crystal, case, method, remark, result
N on O's site in amorphous InGaZnO4 (cooled at 3 K/ps), "at an O site originally bonded to Ga at 1.88 Å, Zn at 2.02 Å, Zn at 2.10 Å, In at 2.29 Å, Fermi level at the conduction band minimum, against ½N2 and ½O2", DFT (r2SCAN), "a learned potential made the glass; not checked against measurements, and a related check on crystals missed; one site in one model; includes a lasting rearrangement of the glass", "defect formation energy, q = +1 4.56 eV"
SiH2Cl on Si-terminated TaSi2(10-12), -, RPBE//rev-vdW-DF2, the same calculation in rev-vdW-DF2 missed its lab check, E_f [SiH4(g)/HCl(g)/H2(g) reference] -0.99 eV